Q: What does DFT-r2SCAN give for a slab cut parallel to the (001) plane of SrIrIn2 (~8 Å thick, outermost In replaced by Al)?
A: The electronic density of states near the Fermi level (within about 0.2 eV) is 0.448 states/eV per atom.

Q: What does rev-vdW-DF2 give for the (100) surface of Pd4AuSn [C2/m] (16.7 Å film)?
A: The electronic density of states near the Fermi level (within about 0.2 eV) is 0.492 states/eV per atom.

Task: estimate the DFT-PBEsol result for the (010) surface of Y2ZnSn [P21/m] (6.3 Å slab).
Answer: electronic density of states near the Fermi level (within about 0.2 eV) 0.962 states/eV per atom

Task: estimate the r2SCAN+D3(BJ) result for the (10-10) surface of Mg3Y2Au4 [P-3m1] (16.4 Å slab) (remark: doubtful: the cells may differ in a second way, such as a distortion that only some of them made, so their differences needn't come from the stated change).
Answer: electronic density of states near the Fermi level (within about 0.2 eV) 0.479 states/eV per atom

Q: What does BEEF-vdW give for Fe2TlS2 [I4/mmm]?
A: The electronic density of states near the Fermi level (within about 0.2 eV) is 0.307 states/eV per atom.

Q: What does DFT-HSE06 give for a (110) film of LaAu2 (about 8 Å thick, with Ag for the outermost Au)?
A: The electronic density of states near the Fermi level (within about 0.2 eV) is 0.638 states/eV per atom.

Q: What does r2SCAN+SOC give for the (110) surface of Ba5Ca [P4/mmm] (10.3 Å slab)?
A: The electronic density of states near the Fermi level (within about 0.2 eV) is 1.441 states/eV per atom.

Task: estimate the DFT (LDA) result for the (010) surface of CrGa2Sb2 [Ibam] (11.7 Å slab).
Answer: electronic density of states near the Fermi level (within about 0.2 eV) 0.179 states/eV per atom and highest spin magnetic moment among all atomic sites 2.026 Bohr magnetons

Task: estimate the DFT-PBEsol result for the (11-20) surface of hcp nickel [P63/mmc] (4.9 Å slab) (remark: doubtful).
Answer: electronic density of states near the Fermi level (within about 0.2 eV) 1.985 states/eV per atom

Q: What does DFT (LDA) give for the (010) surface of VCr [Cmmm] (4.1 Å film)?
A: The electronic density of states near the Fermi level (within about 0.2 eV) is 1.620 states/eV per atom.

Q: What does vdW-DF2 give for the (110) surface of IrPt8 [I4/mmm] (17.6 Å slab)?
A: The electronic density of states near the Fermi level (within about 0.2 eV) is 1.802 states/eV per atom.

Task: estimate the DFT-PBEsol result for the (010) surface of TaNbMoP3 [Amm2] (9.8 Å slab) (remark: doubtful: the cells may differ in a second way, such as a distortion that only some of them made, so their differences needn't come from the stated change).
Answer: electronic density of states near the Fermi level (within about 0.2 eV) 0.569 states/eV per atom